Computed values

LDA run on rutile TiO₂ with 1 Ti replaced by Si in a supercell of 8 formula units, epitaxial (001) film, misfit strain +2%, C2 symmetry, a ≤ b in the ideal rutile setting (remark: not checked against measurements; functionals disagree on how polar it is; undoped rutile TiO2 comes out much too soft; includes local shifts around the defects) finished: mean polar displacement of Ti along a = 0.001 Å, mean polar displacement of Ti along b = 0.001 Å, mean polar displacement of Ti along c = 0.000 Å
LDA run on Zr-substituted anatase TiO₂ (3 Zr on Ti sites per 8 formula units), one special quasirandom structure, stress-free, space group P2, axes of the ideal anatase cell ordered a ≤ b (remark: not checked against measurements; includes local shifts around the defects) finished: mean polar displacement of Ti along a = 0.006 Å, mean polar displacement of Ti along b = 0.006 Å, mean polar displacement of Ti along c = 0.000 Å, ionic polarization from formal charges = 0.7 μC/cm²
LDA run on defective SrTiO₃ in the perovskite structure with 1 O vacancy and 1 Ti-site Mg per 4 f.u., most stable of the arrangements considered, mechanically free, symmetry Pm, pseudocubic a, b, c from shortest to longest (remark: not checked against measurements; omits the quantum motion that keeps real SrTiO3 non-polar; includes local shifts around the defects) finished: mean polar displacement of Ti along a = 0.012 Å, mean polar displacement of Ti along b = 0.000 Å, mean polar displacement of Ti along c = 0.090 Å
PBEsol run on anatase TiO₂:Ca,Ta (1 Ca and 2 Ta at Ti sites, 8-formula-unit cell), lowest in energy of the arrangements tried, cell shape and volume relaxed, space group P1, parent anatase cell axes with a ≤ b (remark: not checked against measurements; includes local shifts around the defects) finished: mean polar displacement of Ti along a = 0.011 Å, mean polar displacement of Ti along b = 0.031 Å, mean polar displacement of Ti along c = 0.079 Å
r2SCAN+rVV10 run on Ti-site-substituted SrTiO₃ in the perovskite structure (1 C per 4 f.u.), stress-free, space group P1, pseudocubic axes a ≤ b ≤ c (remark: not checked against measurements; omits the quantum motion that keeps real SrTiO3 non-polar; includes local shifts around the defects) finished: mean polar displacement of Ti along a = 0.103 Å, mean polar displacement of Ti along b = 0.138 Å, mean polar displacement of Ti along c = 0.063 Å
LDA run on 24-formula-unit anatase TiO₂ cell containing 2 Sc_Ti and 1 oxygen vacancy (V_O), minimum-energy arrangement among those tried, cell and ions relaxed to zero stress, Pmm2, a ≤ b along the undistorted anatase axes (remark: not checked against measurements; includes local shifts around the defects) finished: mean polar displacement of Ti along a = 0.000 Å, mean polar displacement of Ti along b = 0.000 Å, mean polar displacement of Ti along c = 0.007 Å, ionic polarization from formal charges = 1.1 μC/cm²
LDA run on rutile-type TiO₂ with 1 Sc and 1 Ta substituted on the Ti sublattice per 16-formula-unit cell, lowest arrangement found, stress-free, space group Fmm2, the ideal rutile cell's axes a ≤ b (remark: not checked against measurements; functionals disagree on how polar it is; undoped rutile TiO2 comes out much too soft; includes local shifts around the defects) finished: mean polar displacement of Ti along a = 0.000 Å, mean polar displacement of Ti along b = 0.000 Å, mean polar displacement of Ti along c = 0.002 Å, ionic polarization from formal charges = 0.0 μC/cm²
PBEsol run on rutile TiO₂ with 4 Ti replaced by Zr in a supercell of 8 formula units, single SQS, zero stress, space group P1, ideal rutile axes with a ≤ b (remark: not checked against measurements; undoped rutile TiO2 comes out much too soft; includes local shifts around the defects) finished: mean polar displacement of Ti along a = 0.018 Å, mean polar displacement of Ti along b = 0.067 Å, mean polar displacement of Ti along c = 0.032 Å
r2SCAN+rVV10 run on Ti-site-substituted SrTiO₃ in the perovskite structure (1 Hf per 4 f.u.), (001) epilayer with +2% biaxial strain, sp. gr. P1, pseudocubic a ≤ b (remark: not checked against measurements; for one orientation of the dopants; omits the quantum motion that keeps real SrTiO3 non-polar; includes local shifts around the defects) finished: mean polar displacement of Ti along a = 0.108 Å, mean polar displacement of Ti along b = 0.107 Å, mean polar displacement of Ti along c = 0.038 Å
PBEsol run on 12-formula-unit anatase TiO₂ cell containing 2 Lu_Ti and 1 oxygen vacancy (V_O), lowest in energy of the arrangements tried, cell shape and volume relaxed, space group P1, parent anatase cell axes with a ≤ b (remark: not checked against measurements; includes local shifts around the defects) finished: mean polar displacement of Ti along a = 0.011 Å, mean polar displacement of Ti along b = 0.008 Å, mean polar displacement of Ti along c = 0.007 Å, ionic polarization from formal charges = 2.1 μC/cm²
PBEsol run on TiO₂ with a rutile-type crystal structure, (100) film strained 50% of the way to the lattice of RhO2, space group Pnn2, the ideal rutile cell's axes (remark: not checked against measurements; functionals disagree on whether it's polar; undoped rutile TiO2 comes out much too soft) finished: mean polar displacement of Ti along a = 0.000 Å, mean polar displacement of Ti along b = 0.000 Å, mean polar displacement of Ti along c = 0.105 Å
LDA run on rutile TiO2, (101) film strained 50% of the way to the lattice of MoO2, space group P1, the ideal rutile cell's axes (remark: not checked against measurements; its symmetry isn't settled; undoped rutile TiO2 comes out much too soft) finished: mean polar displacement of Ti along a = 0.000 Å, mean polar displacement of Ti along b = 0.000 Å, mean polar displacement of Ti along c = 0.000 Å, ionic polarization from formal charges = 0.1 μC/cm²
PBEsol run on (Y, Nb) co-doped BaTiO₃ perovskite (1 Y and 1 Nb on Ti sites per 8 f.u.), lowest-energy configuration found, zero stress, space group Cm, pseudocubic axes with a ≤ b ≤ c (remark: not checked against measurements; includes local shifts around the defects) finished: mean polar displacement of Ti along a = 0.106 Å, mean polar displacement of Ti along b = 0.106 Å, mean polar displacement of Ti along c = 0.182 Å
LDA run on oxygen-deficient Al-doped rutile TiO₂ (2 Ti-site Al and 1 O vacancy in 16 f.u.), lowest arrangement found, (110) film at -1% biaxial strain, space group Fmm2, the ideal rutile cell's axes a ≤ b (remark: not checked against measurements; the rutile cell can't hold a distortion that may lower it; functionals disagree on how polar it is; for one orientation of the dopants; undoped rutile TiO2 comes out much too soft; includes local shifts around the defects) finished: mean polar displacement of Ti along a = 0.028 Å, mean polar displacement of Ti along b = 0.028 Å, mean polar displacement of Ti along c = 0.000 Å
r2SCAN+rVV10 run on oxygen-deficient Sc-doped rutile TiO₂ (2 Ti-site Sc and 1 O vacancy in 8 f.u.), most energetically favorable configuration examined, (101) film epitaxially constrained to the SnO₂ lattice, symmetry P1, ideal rutile parent-cell axes (remark: not checked against measurements; undoped rutile TiO2 comes out much too soft; includes local shifts around the defects) finished: mean polar displacement of Ti along a = 0.063 Å, mean polar displacement of Ti along b = 0.063 Å, mean polar displacement of Ti along c = 0.002 Å, ionic polarization from formal charges = 8.2 μC/cm²
LDA run on Ti-site-substituted SrTiO₃ in the perovskite structure (4 Hf per 8 f.u.), single quasirandom supercell relaxed to zero stress, Cc, pseudocubic axes ordered a ≤ b ≤ c (remark: not checked against measurements; its symmetry isn't settled; omits the quantum motion that keeps real SrTiO3 non-polar; includes local shifts around the defects) finished: mean polar displacement of Ti along a = 0.034 Å, mean polar displacement of Ti along b = 0.066 Å, mean polar displacement of Ti along c = 0.066 Å